DFT results

Zn₄MgS₃Se₂ in No. 160 by MACE-MPA-0 (machine-learned potential) -> formation energy per atom -0.9 eV atom⁻¹
SrLiSb in No. 187 by DFT (PBEsol) -> formation energy per atom -0.9 eV atom⁻¹
Cu₄Ca₂Se₃S in No. 8 by DFT (PBEsol) -> formation energy per atom -0.9 eV atom⁻¹
NiV₅ in No. 65 by SevenNet-l3i5 (machine-learned potential) -> formation energy per atom -0.1 eV atom⁻¹
InAlTe2 in I4/mcm by PET-OMAD-S (machine-learned potential) -> formation energy per atom -0.3 eV atom⁻¹
SnHfO₄ in No. 15 by revTPSS (remark: doubtful: it includes the strain energy of another functional's geometry) -> formation energy per atom -2.6 eV atom⁻¹
Bi₂SrBaO₂Te₃ in No. 8 by LAK (remark: doubtful: it includes the strain energy of another functional's geometry) -> formation energy per atom -1.5 eV atom⁻¹
Zn₃AuLa in No. 107 by hybrid DFT (HSE06) (remark: doubtful: it relaxed to a cell whose proportions differ from the given one's by over 8%) -> formation energy per atom -0.5 eV atom⁻¹